Computed values

According to HSE06, the (110) surface of Hf2Mo2C3 in C2/m (d_slab = 9.0 Å) has an electronic DOS in a window of about ±0.2 eV centered on the Fermi energy of 0.274 states/eV per atom.